Calculated properties

r2SCAN run on C14 Laves phase KAg2 finished: volume = 24.1 Å³/atom